Calculated properties

crystal, space group, system, theory, remark, result
rhombohedral Sb, R-3m, -, LDA, doubtful, density of states within about 0.2 eV of the Fermi level 0.076 states/eV per atom
tetragonal ordered Hf0.5Ti0.5N, P4/nmm, "(100) facet, 9.4 Å thick film", GGA-PBEsol, -, density of states within about 0.2 eV of the Fermi level 0.363 states/eV per atom
delta-Al3Ni2, P-3m1, "(0001) facet, 4.9 Å thick film", PW91, doubtful, density of states within about 0.2 eV of the Fermi level 0.396 states/eV per atom
CoNi2Cu, Pmm2, "(110) surface, 6.0 Å film", GGA-PBEsol, -, density of states within about 0.2 eV of the Fermi level 1.232 states/eV per atom; spin polarisation near the Fermi level -77.25 %; largest spin moment on one atom 1.765 μB
orthorhombic TiTaAl4, Amm2, -, GGA-PBEsol, -, density of states within about 0.2 eV of the Fermi level 0.429 states/eV per atom
MgLaAuAl, F-43m, "(110) surface, 12.7 Å film", GGA-PBE, -, density of states within about 0.2 eV of the Fermi level 0.583 states/eV per atom
tetragonal Sc2Ni2Sn, P4/mbm, "(100) facet, 10.7 Å thick film", PW91, -, density of states within about 0.2 eV of the Fermi level 0.580 states/eV per atom
tetragonal Si3CGe2, I-4m2, -, GGA-PBEsol, doubtful, density of states within about 0.2 eV of the Fermi level 0.089 states/eV per atom
Au, -, "(111) film, ≈12 Å thick, Au → Pt substitution at the outermost Au sites", GGA-PBE, doubtful, density of states within about 0.2 eV of the Fermi level 0.544 states/eV per atom
tetragonal CuSnO2, P4mm, -, PBE+D3(BJ), -, density of states within about 0.2 eV of the Fermi level 0.452 states/eV per atom; mean Fermi velocity 3.312 10⁵ m/s
orthorhombic TiTaSiGe, Pmn2_1, "(100) facet, 7.0 Å thick film", revPBE, -, density of states within about 0.2 eV of the Fermi level 0.783 states/eV per atom
1T-PtSe2, P-3m1, -, LDA, -, density of states within about 0.2 eV of the Fermi level 0.259 states/eV per atom